First-principles data

According to hybrid DFT (HSE06), hexagonal HfOsP (P-62m) (remark: not checked against measurements; the lattice has imaginary phonons at 295 K in one or more functionals) has a Fermi surface area summed over both spins of 17.3 Å⁻², a mean Fermi velocity of 3.88 ×10⁵ m/s and a density of states at the Fermi level of 0.523 states/(eV atom).